One impact of a neutral 35 eV Ar atom on bare TiN(100) surface (normal impact on a slab at 0 K, aimed 0.1 Å off center in the widest gap between top atoms, with top N atoms 1.40 and 1.58 Å off the incident axis, signed depth from the topmost host atom, negative outward) was studied in r2SCAN molecular dynamics (remark: one trajectory, not a mean), where its projectile depth after 1 fs equals -3.82 Å, its projectile depth after 6 fs equals -3.17 Å, its projectile depth after 11 fs equals -2.52 Å, its projectile depth after 16.1 fs equals -1.87 Å, its projectile depth after 21.4 fs equals -1.23 Å and its projectile depth after 26.5 fs equals -0.73 Å.